Simulation summary

LDA run on PtCuAl4 (I422), (100) surface, 9.1 Å film finished: work function Φ = 4.30 eV
PBE run on PtNiSi₂ (Pmn2₁) finished: unit-cell parameter a = 3.505 Å, cell length b = 5.410 Å, cell parameter along the c axis = 5.857 Å, density = 9.268 g/cm³, mean nearest-neighbour distance = 2.367 Å, smallest interatomic separation = 2.363 Å
PET-OMat-S (machine-learned potential) run on CoAsP (1 0 0) surface (P2₁), 5.2-Å-thick slab finished: surface formation energy = 0.80 J/m2
LDA run on cotunnite-type calcium fluoride (remark: doubtful: it includes the strain energy of another functional's geometry) finished: formation energy = -4.36 eV/atom [measured: CaF2 (fluorite, Fm-3m): formation enthalpy = -1219.6 kJ/mol (298.15 K)]
PBE+D3(BJ) run on ordered In₀.₈Al₀.₂P₀.₄As₀.₆ (112̄0) surface (R3m), 4.2-Å-thick slab (remark: doubtful: it includes the strain energy of another functional's geometry) finished: surface formation energy = 0.62 J/m2
LDA run on AgAlTe2 (I-42d), (110) surface, 6.6 Å film finished: calculated lowest direct band-gap energy E_dir = 0.638 eV [measured: bulk AgAlTe2 (chalcopyrite, I-42d): band gap = 2.2 eV]
PBEsol run on Zr₂VN₃ (101̄0) surface (P3̄m1), 5.4-Å-thick slab (remark: doubtful) finished: IP = 3.30 eV
PBEsol run on Sc₃BiO₄Se₂ (Amm2) finished: formation energy = -2.45 eV/atom
LDA run on ordered In₀.₅Ga₀.₅P₀.₅As₀.₅ (Pmm2), Sn-for-In substitution (Sn_In), doped with 25% tin finished: calculated HOMO-LUMO energy gap ΔEHL = 0.000 eV
PBEsol run on ordered CdSe₀.₂Te₀.₈ (112̄0) surface (R3m), 9.1-Å-thick slab finished: mean nearest-neighbour distance = 2.719 Å, vertical distance between the film's topmost and bottommost nuclei = 7.457 Å, smallest interatomic separation = 2.585 Å
PBEsol run on InAuSb₂ (112̄0) surface (P3m1), 4.3-Å-thick slab finished: work function Φ = 4.84 eV
PET-OMAD-S (machine-learned potential) run on ordered Hg₀.₄Zn₀.₆S₀.₈Se₀.₂ (Imm2) finished: G_Hill = 23.76 GPa, VRH Young's modulus = 63.68 GPa, Poisson's ratio (Voigt–Reuss–Hill average) = 0.340, polycrystalline P-wave velocity = 4.025 km/s, transverse elastic wave velocity in the polycrystal = 1.981 km/s, θD from elastic constants = 236.1 K
PBE run on TiMo₂Si₆ (0 0 1) surface (C222), 6.5-Å-thick slab finished: mean nearest-neighbour distance = 2.521 Å, vertical distance between the film's topmost and bottommost nuclei = 4.439 Å, smallest interatomic separation = 2.461 Å
PBE run on TiCrSb₂ (112̄0) surface (P3̄m1), 6.1-Å-thick slab finished: work function Φ = 4.18 eV
r2SCAN run on Cu2TlS2 (I4/mmm), (101) surface, 10.7 Å film (remark: doubtful: it includes the strain energy of another functional's geometry) finished: surface formation energy = 0.43 J/m2
PBE run on Cd2Hg2S3Se (P3m1), (11-20) surface, 6.4 Å film finished: surface formation energy = 0.22 J/m2